DFT results

| Compound | Symmetry | System | Method | Remark | Result |
|---|---|---|---|---|---|
| HfO₂ | #29 | Si–Sc defect pair (Si_Hf–Sc_Hf), charge -2, spin 1/2, about C1 symmetry, nucleus: O with 3 Hf at 2.07 to 2.18 Å, 2.58 Å from the atom with the most spin | r²SCAN on HSE06 geometries | the electron may be partly the host's own | ¹⁷O C_Q 1.51 MHz; Voronoi spin population of the atom 0.032 electrons |
| N_O point defect close to the interface of amorphous Al₂O₃ on amorphous InGaZnO₄ | - | d_int = 2.5 Å (in a-InGaZnO₄, from interface #1) | HISS | one site in one model; a metastable level in HSE06; the glass itself may hold the carrier; includes a wider rearrangement of the stack; the same calculation in HSE06 missed its lab check | E_t − E_v (+5/+4), a-InGaZnO₄ 2.71 eV |